First-principles data

Compound & Case & Method & Result \\
\hline
rocksalt titanium mononitride & +3% shear strain between [001] and [110] & PET-MAD-S 1.6 (machine-learned potential) & energy relative to the unstrained cell 3.151 meV/atom; shear stress 3.550 GPa \\
WZ indium(III) arsenide & -3% biaxial strain in the (0001) plane & PBE & energy relative to the unstrained cell 20.04 meV/atom; mean in-plane stress, positive in tension -3.597 GPa \\